Calculated properties

Crystal & System & Theory & Remark & Result \\
\hline
the reaction CH3Br* → CH3* + Br* on Mo(110) & - & r2SCAN+rVV10//rev-vdW-DF2 & not checked against measurements & energy change of the surface reaction, each species adsorbed on its own -2.67 eV \\
amorphous InGaZnO4 of low density (4.75 g/cm³) & In atom (neighbours O at 2.05, 2.06, 2.12, 2.19 and 2.32 Å; nearest metal Ga at 3.19 Å; 4.32 Å from the defect) at an O vacancy (charge +1; the missing O was bonded to 1 In and 2 Ga; nearest metals In at 1.8 Å, Ga at 1.8 Å, Ga at 2.8 Å, Ga at 3.2 Å and Zn at 3.6 Å) & r2SCAN & not checked against measurements; a learned potential made the glass; this method's Ga and In couplings were 30 to 70% too small in two measured radicals; the isotropic part lacks core polarization; this form is never the stable one in HSE06 & A_iso(¹¹⁵In) 111 MHz; principal value of A(¹¹⁵In) with the smallest magnitude 108 MHz; intermediate-magnitude principal value of the ¹¹⁵In hyperfine tensor 108 MHz; ¹¹⁵In hyperfine coupling tensor principal component (largest in magnitude) 117 MHz \\